Calculated properties

Compound	Space group	System	Method	Wavenumber of the lowest-lying optical phonon at the Brillouin zone centre (negative if imaginary) [1/cm]
ferroelectric LN	-	under 6 GPa	SevenNet-0+D3(BJ) (machine-learned potential)	142.3
monoclinic Si8C5Ge3	Cm, no. 8	-	PET-OMat-S (machine-learned potential)	82.05